Computed values

At the r2SCAN+rVV10 level, NiCF6 (P21) (no spin) shows a cell volume per atom of 10.7 Å3/atom. According to r2SCAN+rVV10, TiOF2 (P21/c) has a cell volume per atom of 10.7 Å3/atom. At the r²SCAN level, the (101) surface of Ti6Al2N (I4/mmm) shows a surface energy of 1.96 J m-2. At the PET-MAD, harmonic, on a structure that the potential relaxed and DFT didn't level, CoGaAl (Cmcm) shows a minimum optical mode frequency at Γ from a machine-learning force field (MLFF, imaginary modes negative) of 30 cm^-1, a ML-potential frequency of the top Gamma-point phonon excluding the LO shift of 412 cm^-1, a lowest vibrational wavenumber among modes that double the unit cell (machine-learned force field, negative when imaginary) of 18 cm^-1, a frequency of the most unstable phonon mode with a machine-learned interatomic potential (negative, or 0 if all modes are stable) of 0 cm^-1, a highest phonon frequency from a machine-learned interatomic potential of 448 cm^-1 and an average phonon frequency from a machine-learning interatomic potential of 237 cm^-1. Measurements on Zn2SiO4 (willemite, R-3) find a band gap of 5.4 eV. At the HSE06 level, Zn2SiO4 (Imma, No. 74) shows a calculated E_g of 4.56 eV. According to HSE06, B3NO6 (P1) has a calculated E_g (direct) of 3.15 eV. According to r²SCAN, Al3Fe (P4/mmm, No. 123) has a net magnetic moment μ of 0.00 μB per atom. At the r²SCAN level, MgB2C6 (P2_1/c, No. 14) shows a net magnetic moment μ of 0.00 μB per atom. According to r2SCAN+U, VHfO3 (P6_3/mmc, No. 194) has a cell volume per atom of 12.5 Å3/atom. According to r²SCAN, TiPtEuTe5 (C2/m, No. 12) has a ρ of 6.81 g/cm3, a decomposition energy (negative if stable) of 55 meV per atom, an energy of cohesion of 3.90 eV/atom and a D(E_F) of 0.51 per eV per atom. At the r2SCAN+rVV10 level, Pb3S (P63/mcm) shows a ρ of 9.52 g/cm3, a decomposition energy (negative if stable) of 321 meV per atom, an energy of cohesion of 3.11 eV/atom and a D(E_F) of 0.58 per eV per atom. At the r²SCAN level, Fe2SrAs2 (I4/mmm, No. 139) shows a formation energy from the elements of -0.64 eV/atom. As measured, V2O5 (Pmmn) has a formation enthalpy of -373 kcal/mol (298 K). According to r²SCAN, V2O5 (Cc, No. 9) has a formation energy from the elements of -2.48 eV/atom. According to r²SCAN, the (210) beta-Mn-type Al2Mo3C surface has a vacuum work function of 4.34 eV. Experiment gives PdF2 (phase not stated) a cohesive energy of 3.46 eV per atom (heats of formation). Experiment gives PdF2 (tetragonal, P42/mnm) a density of 5.8 g/cm³. At the r²SCAN level, PdF2 (P21/c) (no spin) shows a ρ of 5.50 g/cm3 and an energy of cohesion of 3.31 eV/atom. According to r2SCAN+rVV10, MnCo2As2 (R3m) has a net magnetic moment μ of 1.08 μB per atom. At the r2SCAN+rVV10 level, the (010) SnZnMn2 surface (Cmcm, No. 63) shows a vacuum work function of 4.44 eV. According to r²SCAN, MnNiO3 (P-1, No. 2) has a ρ of 5.62 g/cm3, a decomposition energy (negative if stable) of 77 meV per atom and an energy of cohesion of 4.95 eV/atom. At the r²SCAN level, BiBaO3 (Pm-3m, No. 221) shows a shear modulus of 65 GPa and a Young's modulus E of 165 GPa. According to r2SCAN+U, ordered Cu2Ge0.25Si0.75O4 (P-4m2, No. 115) has a ρ of 5.30 g/cm3 and a decomposition energy (negative if stable) of 45 meV per atom. According to r2SCAN+U, Fe9F31 (Amm2, No. 38) has a net magnetic moment μ of 0.00 μB per atom. Experiment gives As (R-3m) a bulk modulus of 63.1 GPa (298 K). According to LDA, gray As (R-3m) has a bulk elastic modulus of 61 GPa. According to r²SCAN, RhFeSb (F-43m, No. 216) has a bulk elastic modulus of 142 GPa. According to r²SCAN, InTbSiO5 (C2/c, No. 15) (remark: 4f moments left out) has a net magnetic moment μ of 0.00 μB per atom.